Computed values

- Si3CGe2(1 0 0) surface [Imm2], 7.3 Å thin film: DFT-LDA (remark: doubtful: it includes the strain energy of another functional's geometry) surface energy σ 1.28 J/m^2
- wurtzite gallium phosphide(10-10) surface, 10.1 Å thin film: DFT (PBE) surface energy σ 0.64 J/m^2; vs lab value: GaP (F-43m): surface energy 0.94 J/m² ((110) face, fracture energy, fracture experiments)
- magnesium tungstate (MgWO4) [I41/amd], (1 1 0)-oriented surface, 9.5 Å thin film: SCAN (remark: doubtful: it includes the strain energy of another functional's geometry) surface energy σ 0.67 J/m^2
- CuAgBr2(11-20) surface [R3m], 6.1 Å thin film: PET-OMAD-S (machine-learned potential) surface energy σ 0.03 J/m^2
- zinc blende aluminum nitride(1 1 0) surface, 4.6 Å thin film: DFT (PBE) (remark: doubtful: it includes the strain energy of another functional's geometry) surface energy σ 2.37 J/m^2
- InAlAsSb [P3m1], (11-20) surface, 10.8 Å film: DFT (PBE) surface energy σ 0.43 J/m^2
- orthorhombic PtSi [Pnma], (010) surface, 9.0 Å film: DFT (PBEsol) surface energy σ 1.71 J/m^2
- alpha-titanium(III) oxide(0001) surface, 4.6 Å thin film: DFT (PBE) (remark: doubtful: it includes the strain energy of another functional's geometry) surface energy σ 1.10 J/m^2